compound, symmetry, system, method, average volume per atom [A^3/atom]
Cd2ZnSe3, "P3m1, No. 156", -3% [0001] uniaxial strain, PBEsol+U, 25.8
Sn2Au2LaBa, "P-3m1, No. 164", -, r2SCAN, 28.9
Al4In2P3Sb3, "P3m1, No. 156", -, HSE06, 26.5
Ca2Li2BrCl5, "P1, No. 1", -, r2SCAN, 24.2
monoclinic silicon arsenide, -, P = 1.5 GPa, r²SCAN+D3(BJ)+SOC, 21.5
Nb2CaSrB8, "Immm, No. 71", -, HSEsol, 10.6
IrSb, "P6_3/mmc, No. 194", +1.2% [1-100] uniaxial strain, MACE-MPA-0 (machine-learned potential), 19.8
SrRu2GaAs, I4mm, -, PET-OMat-S (machine-learned potential), 19.8